Calculated properties

Within DFT (LDA), Sc3HfZr2Ni6 in C2/m (remark: doubtful: it includes the strain energy of another functional's geometry) is found to have an energy of mixing from ScZrNi2 and ScHfNi2 in the P4/mmm structure of -0.539 meV/atom.